Computed values

β-Si3N4(0001) with mixed NH2 (6.0 per nm²) and NH (6.0 per nm²) termination, reaction N-MoF5* + NH3 + NH3 → N-MoF4(NH2)* + NH3·HF (co-reactant's ligand exchange; following N-H* + MoF6 → N-MoF5* + HF; the grafted Mo is bonded to one N of the surface; one surface proton has also moved), surface cell area 1.50 nm² by HSE06-D3(BJ)//r2SCAN+rVV10 (remark: not checked against measurements) => co-adsorption energy of both molecules before reaction, negative if bound -0.93 eV, energy change from separated reactants to products still adsorbed on the surface -0.44 eV
Ge(100)-(2×1), with one H on each dimer atom, etch step (*Ge)GeF3 + HF(g) + H2O(g) → *GeH + GeF4(g) + H2O(g) (HF breaking the last Ge-Ge back bond, with H2O as the proton's relay; once the site has reacted with 2 HF), 1.28 nm² cell by RPBE//r2SCAN+rVV10 (remark: not checked against measurements) => co-adsorption energy of the two reactant molecules (negative if bound) -0.40 eV
Si(111), with one H on each top Si atom, etch step (*Si)SiF3 + HF(g) + H2O(g) → *SiH + H2O(g) + SiF4(g) (HF breaking the last Si-Si back bond, with H2O as the proton's relay), 1.15 nm² cell by rev-vdW-DF2//r2SCAN+rVV10 (remark: not checked against measurements) => co-adsorption energy of the two reactant molecules (negative if bound) -0.76 eV, ΔE (separated reactants → separated products) -1.03 eV, relative energy of the adsorbed product state (separated reactants = 0) -1.32 eV, ΔE_des for removal of both gas-phase products 0.29 eV
silanol-terminated alpha-cristobalite SiO2 (101) surface, 4.9 OH nm⁻², all single silanols, etch step (*NH)(*O)2SiF + HF(g) + H2O(g) → (*O)2SiF2···*NH2 + H2O(g) (HF adding across the Si-N back bond, with H2O as the proton's relay; NH in place of one of the site's O neighbours), surface unit cell of 1.63 nm² by ωB97M-V//r2SCAN+rVV10 (remark: not checked against measurements) => co-adsorption energy of both molecules before reaction (negative if bound) -1.09 eV, ΔE_rxn (separated reactants → separated products) -0.49 eV, reaction energy with products still adsorbed, relative to the separated reactants -0.96 eV, E_des of the gaseous product 0.47 eV
hydroxylated monoclinic-phase HfO2(-111) with a terminal OH density of 2.3 nm⁻², a bridging OH density of 2.3 nm⁻² and 2.3 H2O per nm², etch step *Hf + *OH + HF(g) + NH3(g) → *Hf-F + H2O(g) + NH3(g) (HF turning OH into H2O, with NH3 as the proton's relay), surface unit cell of 1.31 nm² by r2SCAN+rVV10 (remark: not checked against measurements) => co-adsorption energy of both molecules before reaction (negative if bound) -2.19 eV, ΔE_rxn (separated reactants → separated products) -0.29 eV, E_rxn at the best site found, isolated reactants to isolated products -0.50 eV
Si0.5Ge0.5(100)-(2×1), with one H on each dimer atom, etch step (*Ge)2Ge(OH)2 + H2O(g) + H2O(g) → (*Ge)Ge(OH)3 + *GeH + H2O(g) (H2O breaking the Ge-Ge back bond, with a second H2O as the proton's relay; once the site has reacted with 1 H2O), 1.22 nm² cell by HSE06-D3(BJ)//r2SCAN+rVV10 (remark: not checked against measurements; one random arrangement of the alloy) => co-adsorption energy of both molecules before reaction (negative if bound) -1.02 eV, ΔE_rxn (separated reactants → separated products) 0.44 eV, E_rxn at the best site found, isolated reactants to isolated products 0.30 eV, reaction energy with products still adsorbed, relative to the separated reactants -0.03 eV, E_des of the gaseous product 0.47 eV
amorphous InGaZnO4 with 6.9 OH per nm², etch step *In + *OH + HF(g) + HF(g) → *In-F + HF(g) + H2O(g) (HF turning OH into H2O, with a second HF as the proton's relay, with its F going to In), 1.16 nm² cell by RPBE//r2SCAN+rVV10 (remark: not checked against measurements; one patch of a glass that a learned potential made; the surface is metastable, as it has a lower form) => co-adsorption energy of both molecules before reaction (negative if bound) -1.08 eV, ΔE_rxn (separated reactants → separated products) -0.63 eV, reaction energy with products still adsorbed, relative to the separated reactants -1.44 eV, energy to desorb both gaseous products 0.82 eV
GaN(0001), with OH on three in four of the top Ga atoms and H2O on the rest, etch step *Ga + *OH + HF(g) + H2O(g) → *Ga-F + H2O(g) + H2O(g) (HF turning OH into H2O, with H2O as the proton's relay), 1.05 nm² cell by r2SCAN+rVV10 (remark: not checked against measurements; other bonds change too; the polar slab has an unscreened field; the surface is metastable, as it has a lower form) => co-adsorption energy of both molecules before reaction (negative if bound) -1.44 eV
chlorinated rutile TiO2(110), with 2.6 terminal Cl and 2.6 bridging Cl per nm², etch step *TiCl + *O + HF(g) + HF(g) → *TiCl-F + *O-H + HF(g) (HF splitting its H-F bond over TiCl and O, with a second HF as the proton's relay), 1.15 nm² cell by RPBE//r2SCAN+rVV10 (remark: not checked against measurements; includes the strain of a crowded layer; sensitive to the slab's thickness) => co-adsorption energy of both molecules before reaction (negative if bound) -0.36 eV